First-principles data

[GGA-PBEsol] PdHgIn4 (P4/mmm), on the lattice of PdZnIn4: elastic tensor component C33 = 117.0 GPa, elastic tensor component C44 = 32.05 GPa, isotropic Poisson ratio (VRH) = 0.372, aggregate compressional wave velocity VP = 3.634 km/s, shear sound speed (polycrystalline) = 1.642 km/s, Debye temperature derived from elastic moduli = 196.7 K
[WC] SrScAgTe3 (P21/m): directional harmonic mean hole mass ⟨1/mh*⟩⁻¹ = 0.254 m_e
[PET-OMat-S (machine-learned potential)] Hf3Zr3GeSi2 (P-62m), +1.5% biaxial strain in the (11-20) plane: V/N = 19.9 Å^3/atom
[GGA-PBEsol] Y2C3 (I-43d), +1.6% uniaxial strain along [001]: V/N = 13.6 Å^3/atom